Calculated properties

formula; space group; functional; result
TlSbSe2; C2/c; r2SCAN; "density 6.44 g/cm³; energy above competing phases 17 meV/atom; cohesive energy 2.80 eV/atom"
KBaGeP2; Fmmm; r2SCAN; "density 3.35 g/cm³; energy above competing phases 13 meV/atom; cohesive energy 3.47 eV/atom"
VCrB4; R3m; r2SCAN; "density 5.02 g/cm³; energy above competing phases 62 meV/atom; cohesive energy 5.99 eV/atom; states at Fermi level 0.34 per eV per atom"
Li2Mg6Si3; Immm; r2SCAN; "density 1.99 g/cm³; energy above competing phases 130 meV/atom; cohesive energy 2.58 eV/atom; states at Fermi level 0.36 per eV per atom"
CsNaO2; P6_3/mmc; r2SCAN; "density 4.16 g/cm³; energy above competing phases 43 meV/atom"
Ba2PtGe3; Imm2; r2SCAN; "density 7.12 g/cm³; energy above competing phases 119 meV/atom; cohesive energy 4.27 eV/atom; states at Fermi level 0.67 per eV per atom"
Ni2Po2Br; R-3m; r2SCAN; "density 8.95 g/cm³; energy above competing phases 91 meV/atom; cohesive energy 3.16 eV/atom; states at Fermi level 0.41 per eV per atom"
Al2BP3O12; P1; r2SCAN; "density 2.45 g/cm³; cohesive energy 5.92 eV/atom"
ScCoAl4Si; P4/mmm; PBEsol; "density 3.71 g/cm³; states at Fermi level 0.30 per eV per atom"
AlPN2; P-1; r2SCAN; "density 2.48 g/cm³; energy above competing phases 178 meV/atom; cohesive energy 4.94 eV/atom"
Rb2TlSn3I9; P4/mmm; optB86b-vdW; "density 4.48 g/cm³; energy above competing phases 99 meV/atom"
ZrSnS2; P6_3/mmc; PBEsol; "density 4.96 g/cm³; states at Fermi level 0.46 per eV per atom"